[r2SCAN meta-GGA] IrSmSb (space group #62), (001) surface, outermost layer IrSb, subsurface Sm: mean tensile surface stress (τ11 + τ22)/2 = 1.8 N/m
[r2SCAN meta-GGA] B2 GaRu (space group #221), (111) surface, outermost layer Ga, subsurface Ru and, on the other side, outermost layer Ru, subsurface Ga: average surface energy = 2.47 J/m2, mean direction-averaged surface stress (tensile positive) = 1.8 N/m
[r²SCAN with HSE06 band edges] Sc6MoO12 (space group R-3), Mo on Sc's site, in the growth that favours it most (remark: further charges may be stable): ΔEf(q = +3) with the Fermi energy at the VBM = -8.29 eV, ΔEf(q = +2) with the Fermi energy at the VBM = -5.42 eV, ΔEf(q = +1) with the Fermi energy at the VBM = -2.40 eV
[HSE06 hybrid DFT] molybdenite (MoS₂) (space group #194), C dopant on a S site neighboring a Ti dopant on a Mo site: pair binding energy (energy released on pairing) for (C_{S}–Ti_{Mo}) (q = 0) from C_{S} (q = 0) + Ti_{Mo} (q = 0) = 0.21 eV, pair binding energy (energy released on pairing) for (C_{S}–Ti_{Mo}) (q = -1) from C_{S} (q = 0) + Ti_{Mo} (q = -1) = 0.11 eV, pair binding energy (energy released on pairing) for (C_{S}–Ti_{Mo}) (q = -2) from C_{S} (q = 0) + Ti_{Mo} (q = -2) = -0.09 eV